Relaxed structures from a DFT study of interstitial P in HfZrO4 (P21)

They can include metastable forms and reference structures, such as a clean host or a free molecule. Learned potentials proposed many of the starting structures, and made any amorphous part.

A periodic cell (Hf32O128PZr32, charge -4, atomic moments summing to 0.7 μB), relaxed in r2SCAN with forces of up to 0.11 eV/Å left:
193
Lattice="10.1016 -10.1551 -0.0009 -10.1016 -10.1551 0.0009 -10.097 0 -10.5312" pbc="T T T"
Hf -13.954 -15.25 -10.37
Hf -9.024 -15.101 -10.372
Hf -13.909 -10.213 -10.388
Hf -8.919 -10.113 -10.354
Hf -3.853 -10.134 -10.371
Hf -13.952 -5.051 -10.362
Hf -8.914 -5.048 -10.36
Hf -19.003 -10.046 -10.282
P -8.206 -17.434 -9.938
O -2.852 -11.973 -9.868
O -7.892 -11.906 -9.851
O -2.913 -6.967 -9.88
O -7.932 -1.898 -9.903
O -12.927 -11.98 -9.821
O -12.952 -6.866 -9.829
O -7.906 -6.869 -9.843
O -5.221 -13.924 -9.36
O -15.178 -8.923 -9.431
O -10.597 -16.261 -9.337
O -10.306 -13.824 -9.312
O -5.257 -8.869 -9.342
O -10.287 -8.835 -9.319
O -10.291 -3.791 -9.343
O -5.235 -3.808 -9.347
O -5.244 -16.468 -9.185
O -0.222 -11.425 -9.179
O -0.368 -8.902 -9.211
O -15.306 -11.434 -9.135
O -10.251 -11.353 -9.122
O -5.236 -11.399 -9.149
O -10.285 -6.318 -9.142
O -5.251 -6.333 -9.14
O -7.906 -14.4 -8.696
O -13.015 -14.563 -8.603
O -2.887 -14.514 -8.618
O -12.942 -9.473 -8.601
O -2.964 -9.524 -8.566
O -7.934 -9.405 -8.615
O -7.955 -4.394 -8.601
O -8.137 -20.096 -8.384
Zr -13.951 -12.701 -8.052
Zr -3.859 -12.653 -8.102
Zr -14.061 -7.635 -8.052
Zr -8.916 -7.58 -8.073
Zr -3.857 -7.608 -8.095
Zr -8.892 -2.468 -8.105
Zr -8.9 -12.644 -8.049
Zr -6.214 -10.095 -7.754
Zr -11.279 -15.255 -7.728
Zr -6.259 -15.152 -7.712
Zr -16.287 -10.186 -7.672
Zr -11.271 -10.135 -7.71
Zr -1.171 -10.14 -7.741
Zr -11.292 -5.07 -7.741
Zr -6.232 -5.048 -7.738
O -6.526 -18.303 -7.575
Zr -8.596 -17.984 -7.596
O -12.221 -12.008 -7.204
O -2.139 -12.026 -7.213
O -7.185 -11.877 -7.21
O -12.282 -6.935 -7.198
O -7.195 -6.905 -7.207
O -2.189 -6.937 -7.183
O -7.122 -2.018 -7.221
O -7.579 -16.372 -6.74
O -9.898 -13.994 -6.707
O -4.855 -13.924 -6.683
O -9.882 -8.866 -6.667
O -4.871 -8.847 -6.668
O -9.907 -3.815 -6.693
O -4.856 -3.812 -6.662
O -4.898 -16.483 -6.518
O -14.9 -11.459 -6.467
O 0.21 -11.461 -6.472
O -4.809 -11.372 -6.499
O -14.689 -8.96 -6.531
O 0.163 -8.985 -6.496
O -9.911 -6.34 -6.497
O -4.849 -6.327 -6.487
O -9.866 -11.427 -6.447
O 0.085 -6.398 -6.437
O -2.198 -14.517 -5.968
O -7.277 -14.177 -5.973
O -7.237 -9.39 -5.958
O -2.215 -9.415 -5.975
O -2.214 -4.316 -5.961
O -12.183 -9.493 -5.889
O -7.215 -4.396 -5.934
O 3.017 -9.815 -5.772
Hf -6.28 -17.907 -5.576
Hf -1.168 -12.708 -5.464
Hf -11.236 -12.718 -5.438
Hf -6.192 -12.582 -5.441
Hf -11.278 -7.616 -5.448
Hf -6.213 -7.589 -5.447
Hf -1.186 -7.635 -5.401
Hf -6.217 -2.529 -5.444
Hf -8.765 -15.345 -5.219
Hf -3.915 -15.239 -5.118
Hf -13.937 -10.163 -5.05
Hf -8.919 -10.116 -5.082
Hf -3.864 -10.13 -5.102
Hf -8.936 -5.069 -5.123
Hf -3.886 -5.055 -5.116
Hf 1.175 -10.208 -5.038
O -2.857 -17.037 -4.583
O 2.161 -12.081 -4.565
O -2.832 -11.952 -4.583
O -7.922 -6.88 -4.599
O -2.854 -6.857 -4.579
O -2.818 -1.839 -4.555
O -7.85 -11.851 -4.538
O 2.213 -6.983 -4.464
O -0.202 -13.956 -4.079
O -5.245 -13.916 -4.094
O -5.231 -8.861 -4.089
O -5.244 -3.797 -4.062
O -0.154 -3.808 -4.095
O -0.209 -8.878 -3.988
O 4.842 -8.869 -4.021
O -10.269 -8.847 -4.044
O -5.209 -16.455 -3.864
O -0.206 -16.486 -3.932
O -10.266 -11.406 -3.865
O -5.18 -11.392 -3.867
O -0.177 -11.427 -3.857
O 4.895 -11.425 -3.855
O -5.225 -6.322 -3.909
O -0.167 -6.347 -3.866
O -7.928 -14.567 -3.393
O -2.919 -14.528 -3.372
O -2.858 -9.427 -3.367
O -2.879 -19.587 -3.325
O 2.126 -14.578 -3.332
O 2.116 -9.517 -3.277
O -7.942 -9.423 -3.315
O -2.888 -4.388 -3.34
Zr -3.874 -17.736 -2.807
Zr -8.903 -12.692 -2.835
Zr -3.858 -12.69 -2.808
Zr 1.201 -12.694 -2.794
Zr -8.901 -7.553 -2.799
Zr -3.843 -7.585 -2.844
Zr 1.186 -7.597 -2.773
Zr -3.846 -2.538 -2.792
Zr -6.224 -15.216 -2.489
Zr -1.196 -15.222 -2.505
Zr -6.248 -10.175 -2.48
Zr -1.155 -10.115 -2.46
Zr 3.891 -10.122 -2.473
Zr -6.242 -5.078 -2.474
Zr -1.143 -5.057 -2.504
Zr -11.255 -10.122 -2.443
O -7.147 -12.081 -1.99
O -7.072 -6.98 -2.034
O -2.157 -17.045 -1.919
O 2.911 -11.99 -1.946
O -2.161 -11.947 -1.932
O -2.116 -6.929 -1.949
O 2.913 -6.911 -1.908
O -2.127 -1.833 -1.935
O -4.796 -8.926 -1.489
O 0.203 -16.392 -1.368
O -4.86 -13.97 -1.418
O 0.131 -13.908 -1.421
O 0.198 -8.863 -1.355
O 5.255 -8.869 -1.392
O -9.926 -8.844 -1.408
O -4.873 -3.803 -1.409
O 0.201 -3.78 -1.421
O -4.752 -6.322 -1.269
O -4.855 -16.49 -1.213
O -4.819 -11.45 -1.215
O -9.855 -11.371 -1.206
O 0.21 -11.391 -1.204
O 5.253 -11.413 -1.207
O 0.204 -6.314 -1.198
O -2.216 -14.453 -0.719
O 2.815 -14.466 -0.749
O -7.108 -9.643 -0.665
O -2.165 -9.409 -0.696
O 2.871 -9.405 -0.697
O 7.924 -9.445 -0.693
O 2.867 -4.362 -0.706
O -2.177 -4.337 -0.716
Hf -6.221 -12.691 -0.183
Hf -1.164 -12.656 -0.186
Hf 3.867 -12.682 -0.18
Hf -5.992 -7.68 -0.243
Hf -1.175 -7.584 -0.158
Hf 3.885 -7.595 -0.174
Hf -1.131 -2.498 -0.184
Hf -1.066 -17.723 -0.138

A periodic cell (Hf16O64PZr16, charge -5), relaxed in r2SCAN with forces of up to 0.40 eV/Å left:
97
Lattice="-0.0046 0 10.5321 10.0993 0 5.2652 -0.0023 10.1551 5.266" pbc="T T T"
P 1.638 0.167 2.027
Zr 1.235 2.609 2.51
O 3.341 2.013 2.846
O 2.405 3.879 3.742
O 0.195 6.259 3.812
O 5.409 1.237 3.944
O 0.26 1.323 4.096
O 7.944 0.661 4.593
O 2.88 5.965 4.596
O 2.953 0.44 4.744
Hf 3.709 2.432 4.805
Hf 1.283 4.938 5.309
O 2.137 8.064 5.823
O 7.241 3.242 5.93
O 2.17 3.086 6.009
O 4.8 1.361 6.431
O 4.824 6.382 6.458
O 4.915 3.889 6.718
O 9.51 1.536 6.754
O 2.107 5.622 7.145
O 7.098 0.595 7.206
O 2.083 0.69 7.233
O 7.194 5.799 7.158
Zr 1.148 7.668 7.604
Zr 6.215 2.556 7.688
Zr 6.158 7.625 7.677
Zr 1.167 2.535 7.764
Zr 3.915 0.156 7.993
Zr 3.837 5.119 8.038
Zr 8.9 5.064 8.039
Zr 3.955 10.146 8.064
O 2.976 8.038 8.525
O 2.892 3.249 8.61
O 7.858 3.249 8.61
O 7.853 8.281 8.561
O 5.277 1.333 9.107
O 0.205 6.337 9.077
O 5.254 6.344 9.109
O 0.203 1.186 9.2
O 0.181 3.765 9.316
O 5.225 3.835 9.332
O 0.14 8.848 9.341
O 5.23 8.873 9.282
O 10.087 3.793 9.359
O 7.936 0.718 9.798
O 2.942 0.891 9.801
O 7.873 5.758 9.805
O 2.882 5.728 9.859
Hf 8.843 7.542 10.342
Hf 3.85 7.605 10.318
Hf 8.889 2.513 10.396
Hf 3.885 2.628 10.403
Hf 6.245 0.009 10.63
Hf 1.126 5.093 10.67
Hf 6.205 5.067 10.684
Hf 1.122 10.129 10.748
Hf 6.208 10.152 10.723
O 7.097 8.251 11.146
O 2.17 3.294 11.243
O 7.202 3.252 11.238
O 2.15 8.268 11.207
O 4.958 1.288 11.627
O 9.89 6.281 11.675
O 4.889 6.353 11.656
O 9.82 1.256 11.844
O 9.634 8.768 11.774
O 9.915 3.761 11.934
O 4.837 3.868 11.925
O 4.749 8.938 11.873
O 7.18 0.657 12.438
O 7.206 5.746 12.442
O 2.103 5.767 12.373
Zr 6.141 2.561 13
Zr 1.239 7.54 12.952
Zr 6.113 7.62 12.96
Zr 8.915 5.066 13.286
Zr 9.034 10.152 13.283
Zr 3.85 5.288 13.371
O 7.9 3.192 13.844
O 7.888 8.267 13.854
O 2.616 8.776 14.056
O 5.476 6.307 14.526
O 0.05 8.735 14.455
O 5.229 8.973 14.469
O 5.146 3.805 14.57
O 7.983 5.704 15.117
Hf 3.93 7.605 15.448
Hf 1.42 9.83 15.47
Hf 8.924 2.493 15.645
Hf 8.873 7.586 15.566
Hf 6.202 5.039 15.981
O 7.212 8.341 16.449
O 9.874 6.387 16.974
O 4.844 8.92 17.092
O 9.928 3.904 17.167
O 9.891 8.883 17.161
Zr 8.862 10.121 18.59

A periodic cell (Hf16O64PZr16, charge -4, atomic moments summing to 0.7 μB), relaxed in r2SCAN with forces of up to 0.41 eV/Å left:
97
Lattice="-0.0046 0 10.5321 10.0993 0 5.2652 -0.0023 10.1551 5.266" pbc="T T T"
O 2.387 1.053 1.794
Zr 1.123 2.668 2.557
O 2.971 3.203 3.285
O 0.135 6.417 3.832
O 0.275 1.298 3.916
O 5.283 1.27 3.916
O 0.246 3.884 4.109
O 2.874 5.62 4.533
O 2.903 0.663 4.59
O 7.949 0.713 4.631
Hf 3.922 2.522 5.063
Hf 1.325 4.972 5.715
O 2.091 2.974 5.787
O 7.206 3.252 6.002
O 2.161 8.549 5.971
O 4.78 3.867 6.441
O 5.061 6.341 6.436
O 4.902 1.237 6.464
O 9.925 1.329 6.588
O 2.644 6.444 6.803
O 7.245 0.658 7.227
O 7.288 5.781 7.191
O 2.08 0.444 7.275
Zr 1.101 2.533 7.721
O 1.718 4.554 7.666
Zr 1.2 7.776 7.709
Zr 6.099 2.553 7.791
Zr 6.262 7.587 7.762
Zr 3.815 5.151 8.021
Zr 8.963 0.019 8.125
Zr 8.928 5.088 8.12
Zr 3.901 10.115 8.147
Zr 3.906 0.058 8.192
P 3.417 2.714 8.538
O 8.045 3.126 8.602
O 7.958 8.334 8.649
O 2.921 8.383 8.697
O 5.641 4.1 9.035
O 0.2 6.399 9.142
O 0.203 1.296 9.224
O 5.202 6.455 9.165
O 5.518 1.139 9.288
O 0.089 3.821 9.437
O 0.171 8.908 9.388
O 5.276 8.927 9.379
O 2.85 5.854 9.812
O 8.038 0.631 9.931
O 7.901 5.802 9.874
O 2.9 0.46 9.974
Hf 8.93 2.537 10.355
Hf 3.903 7.64 10.394
Hf 8.942 7.587 10.371
Hf 6.209 5.047 10.684
Hf 1.151 5.152 10.668
Hf 1.094 0.005 10.794
Hf 1.204 10.143 10.756
Hf 6.275 10.13 10.773
Hf 3.596 2.203 10.89
O 7.201 3.216 11.21
O 2.164 8.272 11.223
O 7.191 8.264 11.24
O 2.074 3.389 11.278
O 4.852 6.315 11.75
O 9.915 1.253 11.778
O 9.991 6.348 11.769
O 4.986 1.131 11.894
O 4.829 3.732 11.855
O 9.735 3.777 11.86
O 9.736 8.878 11.857
O 4.847 8.879 11.998
O 7.285 0.679 12.508
O 7.232 5.737 12.492
O 2.145 5.771 12.456
Zr 6.285 2.532 13
Zr 1.203 7.639 13.03
Zr 6.215 7.601 13.056
Zr 3.874 5.073 13.306
Zr 8.989 5.096 13.338
Zr 8.97 0.004 13.376
O 7.964 3.198 13.903
O 2.915 8.164 13.938
O 7.928 8.306 13.9
O 5.22 6.301 14.399
O 5.318 3.797 14.484
O 0.21 8.913 14.614
O 5.236 8.814 14.673
O 7.934 5.805 15.093
Hf 8.949 7.614 15.644
Hf 8.895 2.549 15.708
Hf 3.745 7.488 15.77
Hf 6.25 5.055 15.935
Hf 6.287 10.072 15.997
O 7.283 8.303 16.534
O 9.915 6.365 16.998
O 9.858 3.856 17.237
O 9.897 8.879 17.223
O 4.863 8.809 17.275

A periodic cell (Hf16O64PZr16, charge -4, atomic moments summing to 0.7 μB), relaxed in r2SCAN with forces of up to 0.23 eV/Å left:
97
Lattice="-0.0046 0 10.5321 10.0993 0 5.2652 -0.0023 10.1551 5.266" pbc="T T T"
O 2.068 0.678 1.933
Zr 1.186 2.561 2.408
Zr 3.868 0.032 2.756
O 2.922 3.241 3.255
O 5.256 1.322 3.737
O 0.205 6.404 3.835
O 0.054 1.312 3.866
O 0.328 3.901 3.998
O 2.804 0.765 4.499
O 7.96 0.732 4.568
Hf 3.937 2.574 5.021
Hf 6.235 0.046 5.317
Hf 1.101 0.04 5.361
Hf 1.235 5.133 5.413
O 2.268 3.306 5.923
O 7.246 3.253 5.931
O 2.164 8.347 5.905
O 4.905 1.262 6.248
O 9.881 1.32 6.449
O 4.804 6.296 6.44
O 4.86 3.791 6.671
O 0.011 3.873 6.694
O 2.098 0.76 7.107
O 2.171 5.827 7.136
O 7.176 0.635 7.238
O 7.131 5.628 7.251
Zr 6.279 2.561 7.734
Zr 1.167 7.614 7.687
Zr 1.231 2.593 7.752
Zr 6.278 7.536 7.791
Zr 3.886 5.1 8.028
Zr 8.946 5.148 8.009
O 8.104 3.396 8.524
O 2.905 8.308 8.545
O 8.026 8.275 8.52
O 4.664 1.575 8.611
O 2.792 3.417 8.654
O 0.151 6.335 9.04
O 0.198 1.317 9.11
O 5.183 6.412 9.122
O 0.366 8.859 9.209
O 0.16 3.826 9.303
O 5.214 3.971 9.289
O 5.234 8.928 9.286
O 7.839 5.976 9.737
O 2.77 0.707 9.789
O 2.809 5.904 9.794
P 6.82 1.799 10.133
Hf 3.975 2.485 10.305
Hf 3.841 7.673 10.299
Hf 8.925 7.664 10.323
Hf 9.066 2.755 10.412
Hf 1.17 5.071 10.617
Hf 1.137 0.044 10.684
Hf 6.219 5.169 10.697
O 7.21 8.393 11.117
O 2.232 3.266 11.197
O 2.226 8.44 11.222
O 7.705 3.94 11.445
O 9.88 6.359 11.643
O 4.647 1.117 11.708
O 9.877 1.32 11.69
O 4.788 6.39 11.698
O 4.838 8.922 11.838
O 4.97 3.802 11.861
O 9.881 8.919 11.896
O 2.152 5.777 12.416
O 7.078 5.95 12.459
O 7.049 0.201 12.622
Zr 6.423 2.317 12.637
Zr 1.186 7.613 12.942
Zr 6.182 7.704 12.929
Zr 8.741 5.004 13.197
Zr 3.761 10.144 13.176
Zr 8.961 0.024 13.28
Zr 3.92 5.058 13.271
Zr 8.877 10.077 13.366
O 8.038 8.068 13.616
O 2.873 8.291 13.842
O 7.932 3.183 13.859
O 5.221 6.431 14.358
O 5.213 8.982 14.529
O 5.181 3.929 14.628
O 0.195 8.939 14.555
O 7.918 5.687 15.04
O 2.873 5.83 15.034
O 8.283 9.669 15.335
Hf 8.919 7.631 15.477
Hf 8.92 2.575 15.593
Hf 3.859 7.617 15.597
Hf 6.218 5.104 15.951
Hf 6.344 9.712 16.094
O 7.114 7.788 16.441
O 9.91 6.383 16.914
O 9.95 3.855 17.145
O 4.825 8.739 17.205
O 9.968 8.898 17.164

A periodic cell (Hf16O64PZr16, charge -4, net moment 1 μB), relaxed in HSE06 with forces of up to 0.10 eV/Å left:
97
Lattice="-0.0046 0 10.5321 10.0993 0 5.2652 -0.0023 10.1551 5.266" pbc="T T T"
O 1.927 0.298 2.138
Zr 3.864 0.022 2.841
O 3.514 2.044 2.924
Zr 1.452 2.364 2.904
O 2.469 3.962 3.749
O 0.157 6.351 3.788
O 5.464 1.225 3.937
O 0.123 1.224 4.007
O 0.03 3.797 4.038
O 7.982 0.67 4.596
O 2.999 0.364 4.732
Hf 3.771 2.439 4.923
Hf 1.29 4.998 5.273
Hf 6.238 0.022 5.428
Hf 1.133 0.015 5.471
O 7.144 3.226 5.861
O 2.141 8.382 5.901
O 2.135 3.202 6.022
O 4.804 1.32 6.449
O 4.841 6.428 6.41
O 9.711 1.303 6.596
O 4.835 3.9 6.596
O 2.134 5.765 7.108
O 2.097 0.704 7.239
O 7.142 0.69 7.193
O 7.148 5.782 7.152
Zr 6.187 2.598 7.608
Zr 1.164 7.694 7.621
Zr 1.155 2.616 7.733
Zr 6.202 7.631 7.708
Zr 3.854 0.052 8.005
Zr 8.909 0.057 8.03
Zr 3.819 5.107 8.007
Zr 8.866 5.079 8.029
O 2.982 3.217 8.494
O 2.908 8.191 8.525
O 7.932 8.328 8.548
O 7.865 3.236 8.564
O 5.273 1.296 9.031
O 0.124 6.426 9.047
O 0.153 1.327 9.119
O 0.138 3.939 9.139
O 5.185 6.369 9.082
O 5.292 3.872 9.224
O 0.17 8.908 9.275
O 5.244 8.875 9.28
O 7.896 0.744 9.811
O 2.811 5.801 9.777
O 7.853 5.853 9.794
O 2.997 0.556 9.852
Hf 4.07 2.525 10.268
Hf 8.944 7.649 10.317
Hf 3.808 7.653 10.307
Hf 8.852 2.57 10.381
Hf 6.178 5.138 10.667
Hf 1.042 5.238 10.657
Hf 1.174 0.168 10.762
P 1.831 2.9 11.086
O 7.17 3.317 11.218
O 2.096 8.303 11.191
O 7.218 8.316 11.185
O 4.992 1.29 11.628
O 4.819 6.412 11.688
O 9.895 6.385 11.675
O 9.871 1.35 11.798
O 4.806 3.881 11.867
O 9.875 3.859 11.861
O 4.852 8.921 11.894
O 9.846 8.92 11.869
O 7.24 0.738 12.435
O 7.159 5.819 12.421
O 2.129 5.896 12.369
Zr 6.205 7.661 12.94
Zr 6.122 2.568 13.001
Zr 1.155 7.685 12.998
Zr 8.899 5.117 13.233
Zr 8.9 0.064 13.348
Zr 3.791 5.193 13.328
O 7.876 3.274 13.832
O 2.917 8.367 13.755
O 7.894 8.361 13.82
O 5.207 6.401 14.339
O 5.146 3.863 14.49
O 5.275 8.935 14.519
O 0.214 8.943 14.57
O 7.872 5.858 15.041
O 2.822 6.125 15.064
Hf 8.992 2.612 15.627
Hf 8.89 7.663 15.559
Hf 3.855 7.769 15.591
Hf 6.172 5.095 15.903
Hf 6.255 10.151 15.928
O 7.214 8.348 16.472
O 9.557 4.08 16.971
O 9.848 6.508 16.996
O 4.868 8.947 17.189
O 9.89 8.977 17.184

A periodic cell (Hf16O64PZr16, charge -5), relaxed in HSE06 with forces of up to 0.14 eV/Å left:
97
Lattice="-0.0046 0 10.5321 10.0993 0 5.2652 -0.0023 10.1551 5.266" pbc="T T T"
O 1.867 0.255 2.178
Zr 3.85 0 2.845
O 3.389 1.996 3
Zr 1.36 2.362 2.973
O 2.439 3.941 3.818
O 0.147 6.379 3.772
O 5.429 1.224 3.934
O 0.009 1.201 3.965
O 0.03 3.817 4.045
O 7.976 0.673 4.583
O 3.127 0.214 4.774
Hf 3.648 2.358 4.978
Hf 1.295 5.071 5.292
Hf 6.217 0.022 5.411
Hf 1.18 0.075 5.408
O 7.186 3.191 5.859
O 2.139 8.423 5.87
O 2.494 3.675 6.299
O 4.856 6.406 6.329
O 4.801 1.339 6.476
O 9.691 1.315 6.591
O 5.013 3.932 6.723
O 7.188 5.803 7.119
O 2.12 5.962 7.106
O 2.126 0.719 7.212
O 7.117 0.665 7.184
Zr 1.184 2.574 7.599
Zr 1.162 7.764 7.613
Zr 6.226 2.58 7.651
Zr 6.184 7.584 7.695
Zr 3.693 4.977 7.927
Zr 8.868 0.034 8.005
Zr 3.881 0.051 8.019
Zr 8.879 5.104 8.016
O 2.914 8.207 8.51
O 7.932 8.321 8.524
O 2.972 3.12 8.588
O 7.88 3.261 8.574
O 5.147 6.321 9.013
O 0.125 6.446 9.036
O 0.185 1.344 9.108
O 5.279 1.275 9.07
O 0.172 3.942 9.104
O 5.278 3.827 9.287
O 5.277 8.842 9.262
O 0.16 8.923 9.258
O 2.799 5.769 9.745
O 7.845 0.75 9.801
O 7.832 5.862 9.773
O 3.003 0.548 9.868
Hf 4.061 2.501 10.31
Hf 3.808 7.637 10.269
Hf 8.93 7.664 10.289
Hf 8.851 2.566 10.381
Hf 6.163 5.125 10.642
Hf 1.047 5.236 10.638
Hf 1.173 0.186 10.76
P 1.836 2.911 11.157
O 7.178 3.307 11.227
O 2.097 8.274 11.165
O 7.211 8.316 11.171
O 4.822 6.397 11.645
O 4.957 1.27 11.695
O 9.867 6.394 11.662
O 9.818 1.339 11.817
O 9.938 3.855 11.819
O 9.819 8.937 11.827
O 4.819 3.86 11.923
O 4.858 8.917 11.893
O 7.226 0.74 12.449
O 7.167 5.804 12.405
O 2.131 5.884 12.366
Zr 6.198 7.633 12.923
Zr 6.142 2.567 13.039
Zr 1.167 7.706 12.962
Zr 8.921 5.136 13.23
Zr 8.913 0.062 13.343
Zr 3.764 5.141 13.34
O 2.917 8.395 13.738
O 7.884 3.294 13.831
O 7.892 8.334 13.802
O 5.189 6.37 14.287
O 5.098 3.828 14.549
O 5.28 8.918 14.52
O 0.212 8.961 14.551
O 7.886 5.853 15.024
O 2.791 6.161 15.018
Hf 9.029 2.619 15.614
Hf 8.902 7.679 15.558
Hf 3.855 7.767 15.58
Hf 6.192 5.054 15.896
Hf 6.241 10.148 15.959
O 7.221 8.36 16.46
O 9.56 4.095 16.964
O 9.858 6.517 16.981
O 4.857 8.918 17.186
O 9.911 8.999 17.164

A periodic cell (Hf16O64PZr16, charge -4, net moment 1 μB), relaxed in DD-RSH-CAM with forces of up to 0.17 eV/Å left:
97
Lattice="-0.0046 0 10.5321 10.0993 0 5.2652 -0.0023 10.1551 5.266" pbc="T T T"
O 1.937 0.316 2.13
Zr 3.86 0.007 2.843
O 3.517 2.029 2.937
Zr 1.464 2.353 2.919
O 2.466 3.966 3.748
O 0.133 6.347 3.762
O 5.459 1.205 3.921
O 0.116 1.213 3.995
O 0.025 3.794 4.056
O 7.972 0.693 4.583
O 2.995 0.367 4.723
Hf 3.762 2.426 4.927
Hf 1.288 4.994 5.275
Hf 6.244 0.015 5.427
Hf 1.133 -0.001 5.474
O 7.153 3.237 5.876
O 2.155 8.387 5.912
O 2.158 3.238 6.039
O 4.818 1.319 6.431
O 4.858 6.422 6.385
O 9.72 1.28 6.574
O 4.86 3.9 6.626
O 2.154 5.789 7.097
O 7.167 5.806 7.138
O 2.117 0.736 7.223
O 7.157 0.712 7.183
Zr 6.194 2.586 7.617
Zr 1.169 7.679 7.623
Zr 1.161 2.61 7.735
Zr 6.205 7.623 7.714
Zr 3.85 0.046 8.002
Zr 8.908 0.048 8.022
Zr 3.817 5.091 8.006
Zr 8.857 5.067 8.024
O 2.964 3.238 8.505
O 2.889 8.21 8.536
O 7.854 3.261 8.573
O 7.908 8.358 8.563
O 5.257 1.288 9.012
O 0.104 6.415 9.02
O 0.149 1.324 9.112
O 0.122 3.935 9.147
O 5.168 6.358 9.056
O 5.279 3.861 9.245
O 0.149 8.9 9.296
O 5.228 8.861 9.301
O 2.987 0.572 9.839
O 7.884 0.761 9.796
O 2.79 5.82 9.759
O 7.835 5.873 9.778
Hf 4.075 2.504 10.267
Hf 3.798 7.64 10.306
Hf 8.935 7.639 10.319
Hf 8.851 2.559 10.385
Hf 1.034 5.244 10.645
Hf 6.182 5.124 10.664
Hf 1.181 0.15 10.765
P 1.838 2.917 11.104
O 7.194 3.338 11.231
O 2.112 8.319 11.211
O 7.233 8.334 11.203
O 5.015 1.289 11.619
O 4.837 6.406 11.662
O 9.913 6.372 11.651
O 9.889 1.347 11.786
O 9.89 3.848 11.879
O 4.825 3.872 11.888
O 4.866 8.916 11.917
O 9.86 8.899 11.893
O 7.266 0.763 12.422
O 7.178 5.844 12.404
O 2.142 5.916 12.356
Zr 6.202 7.65 12.944
Zr 6.13 2.555 13.004
Zr 1.157 7.678 13.002
Zr 8.89 5.101 13.225
Zr 3.783 5.175 13.315
Zr 8.898 0.06 13.353
O 7.857 3.298 13.84
O 2.896 8.394 13.771
O 7.869 8.386 13.832
O 5.187 6.386 14.313
O 5.132 3.846 14.507
O 5.257 8.926 14.542
O 0.194 8.937 14.591
O 7.852 5.873 15.026
O 2.794 6.13 15.041
Hf 8.987 2.604 15.631
Hf 3.849 7.749 15.589
Hf 8.878 7.65 15.553
Hf 6.176 5.079 15.901
Hf 6.262 10.14 15.929
O 7.232 8.368 16.488
O 9.555 4.082 16.975
O 9.867 6.516 16.969
O 4.885 8.938 17.205
O 9.908 8.98 17.214

A periodic cell (Hf16O64PZr16, charge -5), relaxed in DD-RSH-CAM:
97
Lattice="-0.0046 0 10.5321 10.0993 0 5.2652 -0.0023 10.1551 5.266" pbc="T T T"
O 1.875 0.27 2.173
O 3.396 1.981 3.014
Zr 1.372 2.349 2.996
O 0.124 6.372 3.748
O 2.441 3.944 3.824
O 5.432 1.205 3.918
O 0.003 1.191 3.957
O 0.029 3.809 4.057
O 7.967 0.694 4.566
O 3.129 0.21 4.771
Hf 3.652 2.346 4.981
Hf 1.297 5.058 5.297
Hf 6.222 0.018 5.408
Hf 1.182 0.06 5.413
O 7.187 3.199 5.873
O 2.152 8.43 5.885
O 2.494 3.662 6.296
O 4.881 6.412 6.3
O 4.816 1.339 6.466
O 9.697 1.29 6.566
O 5.028 3.94 6.751
O 7.207 5.822 7.109
O 2.14 5.969 7.094
O 7.135 0.687 7.173
O 2.151 0.752 7.197
Zr 1.182 2.57 7.615
Zr 1.165 7.744 7.616
Zr 6.23 2.573 7.658
Zr 6.186 7.578 7.699
Zr 3.69 4.965 7.932
Zr 3.88 0.045 8.015
Zr 8.869 0.027 7.998
Zr 8.871 5.091 8.013
Zr 3.846 10.148 8.115
O 2.896 8.223 8.516
O 7.913 8.346 8.536
O 2.952 3.146 8.597
O 7.867 3.285 8.584
O 5.129 6.31 8.983
O 0.103 6.436 9.009
O 0.181 1.342 9.102
O 5.265 1.269 9.052
O 0.153 3.938 9.118
O 5.266 3.818 9.307
O 5.265 8.826 9.276
O 0.146 8.912 9.273
O 2.778 5.792 9.733
O 7.833 0.77 9.788
O 7.814 5.881 9.756
O 2.992 0.567 9.856
Hf 4.059 2.485 10.307
Hf 3.798 7.629 10.265
Hf 8.923 7.653 10.291
Hf 8.852 2.552 10.385
Hf 6.169 5.113 10.639
Hf 1.039 5.241 10.628
Hf 1.176 0.169 10.764
P 1.843 2.93 11.182
O 7.204 3.33 11.242
O 2.109 8.287 11.185
O 7.227 8.339 11.185
O 4.843 6.4 11.615
O 9.887 6.378 11.638
O 4.978 1.271 11.682
O 9.834 1.334 11.811
O 9.951 3.843 11.836
O 4.839 3.857 11.943
O 4.875 8.918 11.914
O 9.832 8.915 11.852
O 7.248 0.766 12.434
O 7.186 5.831 12.389
O 2.144 5.9 12.357
Zr 6.197 7.626 12.924
Zr 6.145 2.555 13.044
Zr 1.169 7.694 12.968
Zr 8.913 5.121 13.221
Zr 8.912 0.057 13.343
Zr 3.754 5.122 13.333
O 7.866 3.317 13.838
O 2.897 8.419 13.75
O 7.869 8.361 13.813
O 5.167 6.362 14.254
O 5.261 8.912 14.539
O 5.09 3.818 14.565
O 0.192 8.956 14.57
O 7.865 5.869 15.007
O 2.766 6.167 15.003
Hf 9.017 2.611 15.619
Hf 3.849 7.75 15.58
Hf 8.889 7.669 15.552
Hf 6.194 5.04 15.896
Hf 6.247 10.14 15.956
O 7.239 8.381 16.475
O 9.551 4.098 16.962
O 9.877 6.524 16.954
O 4.872 8.916 17.2
O 9.931 8.999 17.192
